Simulation summary

With r²SCAN+SOC, we obtain for a nanosheet of PdV2S2Se4 in C2/m (2L) a density of states N(E) averaged over approximately EF ± 0.2 eV of 0.239 states/eV per atom. Calculations on Re substituting for Co in PtCoO2 in R-3m (1 in 7) with GGA-PBEsol yield a highest spin magnetic moment among all atomic sites of 1.852 Bohr magnetons.